Crystal; Symmetry; Theory; Permittivity at 633 nm (ε1); Permittivity at 633 nm (ε2)
RhFe2Mn; I-4m2; DFT-r2SCAN; -0.62; 30
AuInGa; P4/nmm; DFT-r2SCAN; -4.6; 29
VScP; P4/nmm; DFT-r2SCAN; 1.3; 18
GaZnPdRh; F-43m; DFT-r2SCAN; -1.5; 14
Sc5ZrIr4; P4/mmm; DFT-r2SCAN; -6.9; 15
NaCl-type BiEr; -; r2SCAN+rVV10; 9.8; 13
NbGaAl; Cmcm; DFT-r2SCAN; 6.9; 17
Ni8Pt; I4/mmm; DFT-r2SCAN; -16; 24
GaInCoLa2; P4/mmm; DFT-r2SCAN; -1.6; 16
CaPd4ZnSb2; R-3m; DFT-r2SCAN; -0.10; 18
NiRhPdGa; F-43m; DFT-r2SCAN; 3.2; 26
Y5InSe4; I4/m; r2SCAN+rVV10; 0.65; 10